Calculated properties

ZnOs4Zr3 (space group Im-3m) / r2SCAN / ρ: 13.82 g/cm3 / cohesive energy of the solid: 6.72 eV per atom / electronic density of states at the Fermi level N(EF): 0.588 per eV per atom
ordered CrSeI0.5Br0.5 (space group Pm) / HSE06 / calculated electronic band gap: 1.5 eV
AlGe3N5 (space group C2/m) / r2SCAN / formation energy from the elements: -0.4 eV per atom
Hf3YN3 (space group P6/mmm) / r2SCAN / formation energy from the elements: -1.4 eV per atom
Cd13Br24 (space group P-3) / r2SCAN+rVV10 / formation energy from the elements: -0.9 eV per atom
RuO7N2 (space group C2/m) / r2SCAN+rVV10 / ρ: 3.12 g/cm3 / energy relative to the most stable decomposition products: 11 meV atom⁻¹ / cohesive energy of the solid: 4.13 eV per atom
MoZn2SrN4 (space group Ama2) / r2SCAN / volume: 14 Å³ per atom
MoMn3As3 (space group C2/m) / r2SCAN+rVV10 / ρ: 7.15 g/cm3 / energy relative to the most stable decomposition products: 50 meV atom⁻¹ / cohesive energy of the solid: 4.00 eV per atom / electronic density of states at the Fermi level N(EF): 0.43 per eV per atom
LaTm4OsTe4 (space group Cm) / r2SCAN+rVV10 / volume: 29 Å³ per atom
WHfO5 (space group P-1) / r2SCAN / ρ: 8.57 g/cm3 / energy relative to the most stable decomposition products: 28 meV atom⁻¹ / cohesive energy of the solid: 7.00 eV per atom
Ir2Mn4H11 (space group P1), double counting: fixed, bands: r2scan, kelvin: 600 / r2SCAN+DMFT at 600 K with a fixed double counting, paramagnetic / DMFT spectral gap in the paramagnetic state: 0.0 eV / maximum persistent local magnetic moment along one axis in the paramagnetic state (DMFT): 4.14 Bohr magnetons / maximum instantaneous local moment along a single axis (DMFT): 4.21 Bohr magnetons
Sn2TiAs4 (space group P-3m1) / r2SCAN+rVV10 / volume: 25 Å³ per atom